First-principles data

TiSb2P2 [Amm2] was studied in GGA-PBEsol (remark: doubtful: the cell and its end members may not have kept one structure), where its mixing energy relative to TiP4 and TiSb4 in the Cmmm structure equals 34.65 meV atom⁻¹.